DFT results

r2SCAN + spin-orbit coupling predicts that p-type transport in apatite-type Sr5(AsO4)3F (remark: The holes are so heavy that they may hop rather than move in bands, which the calculation assumes) has a maximum PF/τ at 300 K of 4.1 ×10¹⁰ W/(m K² s), a maximum PF/τ at 600 K of 5.3 ×10¹⁰ W/(m K² s) and a maximum PF/τ at 900 K of 5.2 ×10¹⁰ W/(m K² s). DFT (r2SCAN) predicts that MgWTe3O12 (P2) (remark: has imaginary modes) has an electronic contribution to the dielectric constant of 4.43, an optical refractive index of 2.10, an optical anisotropy Δn of 0.350, an electronic zero-frequency reflectivity R(0) of 0.126, an electronic polarisability of 29.4 Å³ per formula unit and a largest ω_LO among the polar modes of 893 cm⁻¹. r2SCAN+U and HSE06 predicts that brownmillerite-type Ca2FeGaO5 has a total (electronic + ionic) dielectric constant of 15.7. r2SCAN+U gives NiGa(BO3)2 (P-1) (T = 600 K) a cubic-to-harmonic force ratio in percent at classical thermal displacements of 19, a four-phonon scattering as a percentage of all scattering of heat-carrying phonons of 6 and a tunnelling contribution as a percentage of thermal conductivity of 9. DFT (r2SCAN) predicts that Ca2La3Sb3O14 (R-3m) (T = 300 K) has an intragrain lattice thermal conductivity along a for a grain size of 100 nm of 2.5 W m-1 K-1, a lattice contribution to the thermal conductivity along b within one grain of size 100 nm of 2.5 W m-1 K-1 and a lattice thermal conductivity along the c axis within a single 100 nm grain of 2.2 W m-1 K-1. HSE06 + spin-orbit coupling predicts that electron carriers in Cs2ZrSe3 (Cmcm) has a 600 K Seebeck coefficient when doped to 1e+18 carriers per cubic centimeter of -641 μV K⁻¹, a 600 K Seebeck coefficient when doped to 1e+19 carriers per cubic centimeter of -443 μV K⁻¹, a 600 K Seebeck coefficient when doped to 1e+20 carriers per cubic centimeter of -247 μV K⁻¹ and a 600 K Seebeck coefficient when doped to 1e+21 carriers per cubic centimeter of -46 μV K⁻¹. r2SCAN+rVV10 predicts that Rb2ZrS3 (Cmcm) (remark: has imaginary modes; without LO-TO splitting) has a highest-frequency Γ mode without LO–TO splitting of 425 cm⁻¹. r2SCAN+rVV10 gives InAl2As3 (Cc) (T = 600 K) an intragrain lattice thermal conductivity along a for a grain size of 100 nm of 4.2 W m-1 K-1, a lattice contribution to the thermal conductivity along b within one grain of size 100 nm of 3.5 W m-1 K-1 and a lattice thermal conductivity along the c axis within a single 100 nm grain of 4.1 W m-1 K-1.